DFT results

Within PBE, MgTiCu2 (110) in P4/mmm (d_slab = 6.6 Å) is found to have a computed energy band gap of 0.00 eV.